DFT results

According to r2SCAN+rVV10, WS2 (P63/mmc) (2H polytype, in tension along [2-1-10], other stresses relaxed) (remark: the structure may change to another form before the highest stress) has a transverse strain perpendicular to the loading direction and to [0001] at 20% tensile strain of -7.3 %, a transverse strain perpendicular to the loading direction and to [0001] at 22.5% tensile strain of -8.8 % and a transverse strain perpendicular to the loading direction and to [0001] at 25% tensile strain of -10.8 %.
At the r2SCAN level, niobium trialuminide (NbAl3) (I4/mmm) (D0₂₂ lattice compressed along [001] under uniaxial stress, transverse and shear stresses relaxed) shows a transverse strain ε_[100] under an applied compressive strain of 12% of 3.2 %, a transverse strain ε_[100] under an applied compressive strain of 14% of 4.3 % and a transverse strain ε_[100] under an applied compressive strain of 16% of 5.6 %.
At the r2SCAN level, carborundum (SiC) (P6_3mc) (6H, uniaxial tensile stress along [2-1-10]) shows a transverse strain perpendicular to the loading direction and to [0001] at 30% tensile strain of -7.3 %, a transverse strain perpendicular to the loading direction and to [0001] at 32.5% tensile strain of -8.2 %, a transverse strain perpendicular to the loading direction and to [0001] at 35% tensile strain of -9.0 % and a transverse strain perpendicular to the loading direction and to [0001] at 37.5% tensile strain of -9.9 %.
According to r2SCAN, gallium sesquioxide (Ga2O3) (R-3c) (corundum lattice, stretched along [0001] with full lateral and shear relaxation) has a transverse strain perpendicular to the loading direction and to [2-1-10] at 1% tensile strain of -0.2 %, a transverse strain perpendicular to the loading direction and to [2-1-10] at 2.5% tensile strain of -0.6 %, a transverse strain perpendicular to the loading direction and to [2-1-10] at 5% tensile strain of -1.1 %, a transverse strain perpendicular to the loading direction and to [2-1-10] at 7.5% tensile strain of -1.5 % and a transverse strain perpendicular to the loading direction and to [2-1-10] at 10% tensile strain of -1.9 %.
According to r2SCAN, AlAs (F-43m) (under a constant hydrostatic pressure of 4 GPa, in tension along [111], other stresses relaxed, stress and strain counted from the hydrostatic state) has a transverse strain perpendicular to the loading direction and to [1-10] at 15% tensile strain of -2.3 %, a transverse strain perpendicular to the loading direction and to [1-10] at 17.5% tensile strain of -2.4 %, a transverse strain perpendicular to the loading direction and to [1-10] at 20% tensile strain of -2.5 % and a transverse strain perpendicular to the loading direction and to [1-10] at 22.5% tensile strain of -2.5 %.
At the r2SCAN level, elemental ruthenium (Ru) (Fm-3m) (tensile loading in the [221] direction, uniaxial stress state) (remark: past the first instability in r2SCAN) shows a transverse strain along [1-10] at 17.5% tensile strain of -1.0 %.
According to r2SCAN, an ordered substitutional alloy with N occupying 1/16 of the Si sites in elemental silicon (Si) (Fd-3m) (neutral Si15N supercell, space group R3m, uniaxial tension along [111], all other stress components relaxed) (remark: run without spin, though a magnetic state lies lower at the highest stress; the cell distorts with no load, and only one orientation of that was followed) has a transverse strain along [1-10] at 1% tensile strain of -0.1 %, a transverse strain along [1-10] at 2.5% tensile strain of -0.4 %, a transverse strain along [1-10] at 5% tensile strain of -0.7 %, a transverse strain along [1-10] at 7.5% tensile strain of -0.9 %, a transverse strain along [1-10] at 10% tensile strain of -1.2 % and a transverse strain along [1-10] at 12.5% tensile strain of -1.3 %.
At the r2SCAN level, an ordered substitutional alloy with Mn occupying 1/8 of the In sites in indium monophosphide (InP) (F-43m) (neutral In7MnP8 supercell, space group F-43m, uniaxial tension along [111], all other stress components relaxed) shows a transverse strain perpendicular to the loading direction and to [1-10] at 1% tensile strain of -0.3 %, a transverse strain perpendicular to the loading direction and to [1-10] at 2.5% tensile strain of -0.6 %, a transverse strain perpendicular to the loading direction and to [1-10] at 5% tensile strain of -1.2 %, a transverse strain perpendicular to the loading direction and to [1-10] at 7.5% tensile strain of -1.8 %, a transverse strain perpendicular to the loading direction and to [1-10] at 10% tensile strain of -2.2 % and a transverse strain perpendicular to the loading direction and to [1-10] at 12.5% tensile strain of -2.5 %.
According to r2SCAN, SiO2 (P41212) (α-cristobalite structure, in tension along [110], other stresses relaxed) (remark: the structure may change to another form before the highest stress; past the peak, where the crystal may have given way; past the first instability in r2SCAN) has a transverse strain along [001] at 55% tensile strain of -1.1 %.
At the r2SCAN level, CuI (F-43m) (in tension along [111], other stresses relaxed) shows a transverse strain perpendicular to the loading direction and to [1-10] at 1% tensile strain of -0.3 %, a transverse strain perpendicular to the loading direction and to [1-10] at 2.5% tensile strain of -0.7 %, a transverse strain perpendicular to the loading direction and to [1-10] at 5% tensile strain of -1.3 %, a transverse strain perpendicular to the loading direction and to [1-10] at 7.5% tensile strain of -1.9 %, a transverse strain perpendicular to the loading direction and to [1-10] at 10% tensile strain of -2.4 % and a transverse strain perpendicular to the loading direction and to [1-10] at 12.5% tensile strain of -2.8 %.
At the r2SCAN level, hafnium(IV) carbide (HfC) (Fm-3m) (tensile loading in the [110] direction, uniaxial stress state) (remark: past the first instability in r2SCAN) shows a transverse strain perpendicular to the loading direction and to [001] at 32.5% tensile strain of -3.6 % and a transverse strain perpendicular to the loading direction and to [001] at 35% tensile strain of -4.4 %.
At the r2SCAN level, magnesium aluminium oxide (MgAl2O4) (Fd-3m) (spinel structure, uniaxial tension along [110], other stresses relaxed) (remark: past the first instability in r2SCAN) shows a transverse strain perpendicular to the loading direction and to [001] at 17.5% tensile strain of 1.1 %, a transverse strain perpendicular to the loading direction and to [001] at 20% tensile strain of 0.9 %, a transverse strain perpendicular to the loading direction and to [001] at 22.5% tensile strain of 0.8 %, a transverse strain perpendicular to the loading direction and to [001] at 25% tensile strain of 0.6 %, a transverse strain perpendicular to the loading direction and to [001] at 27.5% tensile strain of 0.5 % and a transverse strain perpendicular to the loading direction and to [001] at 30% tensile strain of 0.4 %.